Calculated properties

* amorphous 85TiO2–15PbO (mol%): r²SCAN+rVV10 (remark: a learned potential made the glass; this method failed its lab check; its conductivities tend to be low) κAF(600 K) 1.18 W/(m K)
* amorphous 69.9In2O3-23SnO2-7.1Ga2O3 (mol%): DFT (r2SCAN) (remark: a learned potential made the glass) static dielectric constant ε0 16.688
* amorphous 84.4SnO2-9.8Ga2O3-5.8In2O3 (mol%): r²SCAN+rVV10 (remark: a learned potential made the glass) density ρ 6.31 g/cm3
* amorphous Sn33.33O66.67: r²SCAN+rVV10 (remark: a learned potential made the glass) mass density 6.65 g/cm3